First-principles data

compound & space group & system & functional & remark & result & measured \\
\hline
intermetallic PdAuCu2Sn2 & I4mm, #107 & - & PET-OMAD-S (machine-learned potential) & - & volume 17 A^3/atom & - \\
Nb3CN2 & Amm2, #38 & neutral native C interstitial, 30-site supercell, all Δμ = 0 relative to the elemental phases & GGA-PBE & - & ΔEf 2.9 eV & - \\
Mo2Ti2CN & I-4m2, #119 & - & GGA-PBE & - & unit-cell parameter a 4.237 Å; unit-cell parameter c 8.528 Å & - \\
ordered InAs0.5Sb0.5 (100) surface & Pmn21, #31 & t_film = 6.8 Å & HSEsol & - & E_vac − E_CBM 4.3 eV & - \\
c-BN (110) surface & - & t_film = 3.8 Å & GGA-PBEsol & - & E_vac − E_CBM 5.9 eV & BN (cubic, F-43m): electron affinity = -0.3 eV \\
CaCl2-type VO2 & - & neutral vanadium vacancy, 24-atom cell, O-rich growth conditions & vdW-DF2 & doubtful: it includes the strain energy of another functional's geometry & ΔEf -3.0 eV & - \\
alpha-PbO2-type GeO2 (100) surface & Pbcn, #60 & t_film = 6.5 Å & HSE06@PBE & - & E_vac − E_CBM 6.2 eV & - \\
NaLaO2 (sodium lanthanum oxide) & R-3m, #166 & (11-20)-oriented surface, t_film = 5.4 Å & SCAN & doubtful: it includes the strain energy of another functional's geometry & surface energy per unit area 1.3 J m⁻² & - \\